CuHg2GaTe3S (Cm, #8), ε_biax = +3.6% in the (001) plane
functional: N12
lowest optical phonon at the zone centre (negative if imaginary): 30.05 cm⁻¹